DFT results

1. ordered Sc<sub>2</sub>As<sub>0.5</sub>Sb<sub>0.5</sub>Bi (space group P2/m), neutral v<sub>Bi</sub> center (site 2 of 2), 32-atom supercell: r2SCAN density of electronic states g(E) within roughly 0.4 eV on either side of the Fermi level 0.284 states/eV per atom
2. Cu3Ge (space group P63/mmc), Li substituting for Cu, 1 in 18: PBEsol ΔE<sub>sub</sub> -0.6 eV
3. intermetallic AgCu<sub>4</sub>(100) surface (space group P4/nmm), film thickness 10.8 Å: r2SCAN (remark: doubtful: this method may have relaxed the cell to another structure than the given one) density of electronic states g(E) within roughly 0.2 eV on either side of the Fermi level 0.276 states/eV per atom
4. Nb3WMo2 (space group Cm), (010) surface, 9.6 Å film: optB88-vdW (remark: doubtful: it includes the strain energy of another functional's geometry) surface energy σ 3.3 J/m²